{"compound": "sphalerite-type AlN with Li and V occupying 16.7% and 16.7% of the cation sublattice, respectively", "system": "unstressed, disorder represented by a single Al32Li8V8N48 quasirandom cell", "method": "DFT-r2SCAN", "remark": "not checked against measurements; a structure wasn't relaxed in its final electronic state; a structure has almost no gap, so the k-mesh may be too coarse; an electronic state is unsure; sensitive to the k-mesh or electronic state", "ΔE relative to wurtzite [meV per formula unit]": 16.4}
{"compound": "layered hexagonal phase of AlN containing calcium at 16.7% and tantalum at 8.33% of the cation sites, constrained to stay flat", "system": "unstressed, disorder represented by a single Al36Ca8Ta4N48 quasirandom cell", "method": "HSE06 on r2SCAN+rVV10 geometries", "remark": "not checked against measurements", "ΔE relative to wurtzite [meV per formula unit]": 204.0}
{"compound": "rock salt GaN with Zr on 18.8% of the cation sites and compensating vacancies on 6.25% of the cation sites", "system": "stress-free, one quasi-random Ga36Zr9N48 cell", "method": "r2SCAN+rVV10", "remark": "this method missed its lab check", "ΔE relative to wurtzite [meV per formula unit]": 436.0}
{"compound": "cubic zinc-blende Al0.75Sc0.25N with 4.17% of the cations substituted by Gd", "system": "unstressed, disorder represented by a single Al34Sc12Gd2N48 quasirandom cell", "method": "DFT-r2SCAN", "remark": "not checked against measurements", "ΔE relative to wurtzite [meV per formula unit]": 112.3}